compound	space group	case	theory	remark	result
gaseous TaCl4(Me-amd)	-	name: tetrachloro(N,N'-dimethylacetamidinato)tantalum	ωB97M-V//ωB97X-D3(BJ)	-	Ta 5d component of the MO hosting the attached electron after geometry relaxation of the anion 69 %; Cl 3p component of the MO hosting the attached electron after geometry relaxation of the anion 17 %; C 2p component of the MO hosting the attached electron after geometry relaxation of the anion 8 %; contribution from outside the free atoms' occupied shells to the extra electron's orbital in the optimised anion 5 %; √⟨r²⟩ of the excess-electron orbital at the anion's equilibrium structure 1.8 Å
gas-phase reaction Mo(NH2)2Cl2 + NH3 → Mo(NH2)3Cl + HCl	-	-	PW6B95-D3(BJ)//ωB97X-D3(BJ)	the same calculation in ωB97M-V missed its lab check on transition metals' reaction enthalpies	298 K reaction enthalpy 77.8 kJ mol⁻¹
α-Al2O3	R-3c	Hf on Al's site next to interstitial H, charge -1, spin 1/2, about C1 symmetry, nucleus: Al with 6 O at 1.84 to 2.00 Å, 3.45 Å from the atom with the most spin	HSE06	the isotropic part lacks core polarization	isotropic ²⁷Al HFCC 13.5 MHz; ²⁷Al anisotropic hyperfine constant b (A∥ = a + 2b) 0.69 MHz
extra O atom at an interstitial site near the amorphous Al2O3/amorphous In3GaZn2O8 interface	-	2.5 Å into the amorphous In3GaZn2O8 from interface 2, bonded to 1 Ga + 2 In + 1 Zn at charge +1, bonded to 3 In + 1 Zn at charge -2	HSE06	one site in one model; the glass itself may hold the carrier; the defect moves or rebonds away from this site; this method missed its lab check; includes rebonding	charge transition level above the a-In3GaZn2O8 VBM for +1 → 0, at the fixed geometry of the initial charge state 2.72 eV; E_rel (q: +1 → 0, after the vertical transition) 1.88 eV; ΔQ (+1/0) 6.7 amu^½ Å
solid Zn(C14H28N3OS)2 (C14H28N3OS has SMILES CC(C)N(C(=O)N=C([S-])N(C(C)C)C(C)C)C(C)C)	-	molecular crystal, space group P21, 2 formula units per primitive cell	rev-vdW-DF2	this method missed its lab check on differences between like compounds; melting and decomposition are ignored; this method overstates metal-organics' vapor pressures, on average over tenfold; a very soft mode may overstate the entropy and pressure; this functional's sublimation energies depend on the pseudopotentials	decimal logarithm of the saturated vapour pressure in Pa at 200 °C 0.2
gaseous CMe	-	name: methylcarbon	G0W0@ωB97X-D3(BJ)//ωB97X-D3(BJ)	not checked against measurements	binding energy of occupied level 1, counted from the highest, with levels of like energy grouped 8.9 eV; binding energy of occupied level 2, counted from the highest, with levels of like energy grouped 10.7 eV; binding energy of occupied level 3, counted from the highest, with levels of like energy grouped 11.5 eV; binding energy of occupied level 4, counted from the highest, with levels of like energy grouped 15.5 eV; binding energy of occupied level 5, counted from the highest, with levels of like energy grouped 16.1 eV; binding energy of occupied level 6, counted from the highest, with levels of like energy grouped 18.0 eV
outward diffusion of H at the Mo(111) surface	-	the most weakly bound atom of an adsorbed layer of 15.5 H atoms/nm² (8 per cell), with the others left on the surface, from its most stable site up to 2.15 Å deep to that on the surface	r2SCAN+rVV10 on rescaled rev-vdW-DF2 geometries	not checked against measurements; a lower route may have been missed	overall energy barrier without zero-point correction 0.15 eV
aqueous oxidation of the Si-Si bond of Si(AsH2)(SiH3)(OH)-SiH3 (a cluster model of silicon with arsenic) by H2O2	-	3 further explicit waters, etchant at 1 mol/L, multistep oxidation	PBE0-D3(BJ)/SMD//B3LYP-D4	this method missed its lab check; the change with temperature is unreliable	lg(k/s⁻¹) per bond from Eyring theory at 80 °C and c(etchant) = 1 mol/L -1.1
A-type lanthanum(III) oxide	-	N_O-H_i pair, charge +1, spin 1/2, on the O site with 6 La at a mean 2.73 Å, about C1 symmetry, nucleus: La with 6 O at 2.32 to 2.76 Å and 1 N at 2.80 Å, 2.8 Å from the atom with the most spin	HSE06	this charge is never the stable one; the isotropic part lacks core polarization	isotropic HFCC for lanthanum-139 -15.3 MHz; anisotropic HF constant b of ¹³⁹La (defined by A∥ = a + 2b) -1.08 MHz
interstitial H near the interface of SiO2 on Si(110)	-	0.3 Å into the Si from interface 1, bonded to 1 Si at charge +1, bonded to 1 Si at charge -1	HISS	one site in one model; its rebonding leaves an atom further out short of a bond; the same calculation in HSE06 missed its lab check	effective correlation energy U for defect charge q = 0 -0.58 eV
diamond cubic elemental silicon	-	Bi_Si-S_Si pair, net spin 0 μB at charge +1 and 1 μB at charge 0	DD-r2SCAN	it has rearranged away from the named sites; such values missed their lab check	PL band width W(0 K) for electron capture by the +1 state 0.07 eV; free-to-bound emission linewidth at 0 K (hole capture in charge state 0) 0.09 eV
aqueous cleavage of the Ge-S bond of Ge(OH)3-SGeH3 (a cluster model of sulfur-passivated germanium) by HF	-	3 further explicit waters, etchant at 1 mol/L, associative path	LC-ωPBE-D3(BJ)/SMD//B3LYP-D4	this method missed its lab check	maximum Gibbs energy rise from the reactants or any minimum to a later transition state at 25 °C 70.2 kJ mol⁻¹; lg(k/s⁻¹) per bond from Eyring theory at 25 °C and c(etchant) = 1 mol/L 0.5